Computed values

compound	space group	case	method	result
Hf3GeSi5	F222	(001) surface	DFT-r2SCAN	specific surface energy 1.89 J/m^2
KSc27As24Te6	P31m, no. 157	-	r2SCAN+rVV10	V/N 22.9 Å³/atom